According to r2SCAN+rVV10, the reaction Te-O + NH3 → Te-NH2 + H-O of one molecule with one Te-O bond in TeO2 with an amorphous structure (at one 2.12 Å bond picked for a low product, with the attacked Te bonded to 4 O, and the leaving O to 2 Te at an angle of 141° to the bond) (remark: this method missed its lab check on reaction energies; a learned potential made the glass; other bonds change too) has a reaction energy relative to the gas-phase molecule and the pristine glass (negative = exothermic) of -0.10 eV.
At the RPBE//rev-vdW-DF2 level, HCHO* → CH2* + O* on Ru(0001) at a TMM precoverage of 2.9 nm⁻² (1.02 nm² cell, tmm: trimethylenemethane) (remark: not checked against measurements) shows a reaction energy at infinite separation of the adsorbed species of -0.77 eV.
At the r2SCAN+rVV10//rev-vdW-DF2 level, CH3CH(CH3)N(a) → CH3C(CH3)N(a) + H(a) on the Al-terminated (10-11) face of Ni2Al3 (remark: not checked against measurements) shows a reaction energy at infinite separation of the adsorbed species of 0.10 eV.
At the rev-vdW-DF2 level, dissociation of adsorbed C2H6 into C2H5* and H* on Al-terminated ZrAl3(110) (D0₂₃ structure) (remark: not checked against measurements) shows a reaction energy at infinite separation of the adsorbed species of 0.17 eV.
According to rev-vdW-DF2, *CH3C(CH2)OH → *CH3C(CH2)O + *H over Pt(111) (remark: not checked against measurements) has a reaction energy at infinite separation of the adsorbed species of 0.12 eV.
At the optB88-vdW//rev-vdW-DF2 level, the reaction Mo((CH3)3CN)(N(CH3)2)2* → Mo((CH3)3CN)(N(CH3)2)* + N(CH3)2* on Mo/Si-terminated tetragonal MoSi2(110) (remark: this method puts whole depositions too far uphill) shows a reaction energy at infinite separation of the adsorbed species of 0.02 eV.
According to optB88-vdW//rev-vdW-DF2, H loss from C6H6* to give H* and cyclic CCHCHCHCHCH* on Rh(100) (remark: not checked against measurements) has a reaction energy at infinite separation of the adsorbed species of 0.97 eV.
According to rev-vdW-DF2, Mo(HCl)(NH)* → Mo(NH)* + HCl* on the Mo/N-terminated β-Mo2N(001) surface (remark: this method puts whole depositions too far uphill; the program warned about an electronic state) has a reaction energy at infinite separation of the adsorbed species of 0.15 eV.
According to RPBE//rev-vdW-DF2, the reaction Hf(CH3)(NH2)Cp2* → Hf(CH3)Cp2* + NH2* on Hf/N-terminated HfN(100) (remark: this method puts whole depositions too far uphill) has a reaction energy at infinite separation of the adsorbed species of 0.41 eV.
According to optB88-vdW//rev-vdW-DF2, cyclo[C(CH2CH3)(SiI2)CHCHCHCH]* → (EtCp)* + SiI2* on the Ni/Si-terminated NiSi(010) surface (axes b < a < c) (remark: not checked against measurements) has a reaction energy at infinite separation of the adsorbed species of -0.44 eV.
At the RPBE//rev-vdW-DF2 level, the reaction CH2CH(CH2)O* → CH2CHCH2* + O* on Ir(100) (remark: not checked against measurements) shows a reaction energy at infinite separation of the adsorbed species of -0.32 eV.
At the r2SCAN+rVV10 level, the reaction Al-N + HCl → Al-Cl + H-N of one molecule with one Al-N bond in amorphous Al3O3N (at one 1.87 Å bond picked for a low transition state, with the attacked Al bonded to 2 O and 2 N, and the leaving N to 4 Al at angles of 82°, 110° and 156° to the bond) (remark: this method missed its lab check on reaction energies; a learned potential made the glass; other bonds change too; the search is unsure in glasses with a metal; the molecule falls apart with no barrier) shows a reaction energy relative to the gas-phase molecule and the pristine glass (negative = exothermic) of 0.22 eV.
According to rev-vdW-DF2, the reaction CH3N(CH3)CH2CHNCH2* → CH3N(CH3)CH2CHNCH* + H* on Al-terminated NiAl(100) (remark: not checked against measurements) has a reaction energy at infinite separation of the adsorbed species of -0.10 eV.
At the PBE0-D3(BJ) on r2SCAN+rVV10 geometries level, the reaction La-O + HCl → La-Cl + H-O of one molecule with one La-O bond in LaAlO3 with an amorphous structure (lowest found in a search over such bonds) (remark: the same calculation in r2SCAN+rVV10 missed its lab check on reaction energies; a learned potential made the glass; the search is unsure in glasses with a metal) shows a reaction energy relative to the gas-phase molecule and the pristine glass (negative = exothermic) of -1.75 eV.
At the rev-vdW-DF2 on r2SCAN+rVV10 geometries level, the reaction Zr-O + HCl → Zr-Cl + H-O of one molecule with one Zr-O bond in Zr2Al2O7 with an amorphous structure (at one 2.17 Å bond picked as typical, with the attacked Zr bonded to 8 O, and the leaving O to 1 Al and 2 Zr at angles of 97° and 112° to the bond) (remark: the same calculation in r2SCAN+rVV10 missed its lab check on reaction energies; a learned potential made the glass; other bonds change too; the search is unsure in glasses with a metal; the molecule splits at another bond first; the attacked bond doesn't fully break) shows a reaction energy relative to the gas-phase molecule and the pristine glass (negative = exothermic) of 2.31 eV.
At the rev-vdW-DF2 level, the SiHCl3* → SiHCl2* + Cl* step on CoSi2(111) with Si termination and 3.4 EtCp per nm² preadsorbed (1.49 nm² cell) (remark: not checked against measurements; the layer rearranges into a lower form than its reference; the layer has a lower arrangement that the search missed) shows a reaction energy at infinite separation of the adsorbed species of -0.10 eV.